DFT results

PET-OMAD-S (machine-learned potential) run on anatase-type TaNO, under biaxial strain of +1.5% in the (001) plane finished: strain energy Es = 6.112 meV atom⁻¹, mean in-plane stress (negative in compression) = 4.877 GPa
PBEsol run on trigonal Ga4P3As (#156), under biaxial strain of +0.5% in the (11-20) plane finished: strain energy Es = 0.568 meV atom⁻¹, mean in-plane stress (negative in compression) = 0.875 GPa
r²SCAN run on trigonal Ba3SrNb2O9 (#164), under biaxial strain of -3% in the (10-10) plane finished: strain energy Es = 16.03 meV atom⁻¹, mean in-plane stress (negative in compression) = -5.570 GPa
MACE-MPA-0 (machine-learned potential) run on tetragonal YMn2Ga2C (#123), uniaxial strain ∥ [100]: -3%, transverse dimensions constant finished: strain energy Es = 10.48 meV atom⁻¹, applied uniaxial stress (σ > 0 for tension) = -7.967 GPa
optB88-vdW run on wurtzite BN, +2.25% shear deformation between [11-20] and [1-100] finished: strain energy Es = 3.792 meV atom⁻¹, shearing stress = 8.885 GPa
PET-MAD-S 1.6 (machine-learned potential) run on monoclinic Ta10MoW (#12), under biaxial strain of -0.75% in the (001) plane finished: strain energy Es = 1.325 meV atom⁻¹, mean in-plane stress (negative in compression) = -1.577 GPa
LDA run on B2 CoGa, ε_[001] = +1%, uniaxial finished: strain energy Es = 0.252 meV atom⁻¹, applied uniaxial stress (σ > 0 for tension) = 0.738 GPa
r2SCAN+rVV10 run on monoclinic Se2S (#5), under biaxial strain of -0.5% in the (010) plane (remark: doubtful: it relaxed to a cell whose proportions differ from the given one's by over 8%) finished: strain energy Es = 0.253 meV atom⁻¹, mean in-plane stress (negative in compression) = -0.311 GPa
PBEsol run on zinc-blende MgSe, under biaxial strain of -1.2% in the (111) plane finished: strain energy Es = 2.004 meV atom⁻¹, mean in-plane stress (negative in compression) = -1.009 GPa
r²SCAN run on AgTlSe2 (R-3m), +2.4% biaxial strain in the (11-20) plane (remark: doubtful) finished: strain energy Es = 6.544 meV atom⁻¹
r²SCAN run on orthorhombic Cs2CdS2 (#72), (010)-plane biaxial strain: +1.6%, cell clamped out of plane finished: strain energy Es = 2.767 meV atom⁻¹, mean in-plane stress (negative in compression) = 0.751 GPa
r2SCAN+rVV10 run on ScTlSnBr6 (P312), +1.5% uniaxial strain along [1-100], other dimensions held finished: strain energy Es = 0.786 meV atom⁻¹, applied uniaxial stress (σ > 0 for tension) = 0.485 GPa